Simulation summary

Compound  Space group  System  Theory  Result
GaSiN2  P63/mmc, hexagonal  -  DFT-PBEsol  average DOS within approximately ±0.2 eV of the Fermi level 0.414 states/eV per atom
Cu2InAlO4  C2/m  -  PBE+U  calculated direct gap Eg,dir 1.516 eV
In2Cu2S3Se  C2, monoclinic  -0.5% [010] uniaxial strain  DFT-PBEsol  V/N 21.5 Å3/atom
ruthenium palladium germanide RuPdGe2  P21, monoclinic  -  DFT-PBE  formation energy per atom -0.32 eV atom⁻¹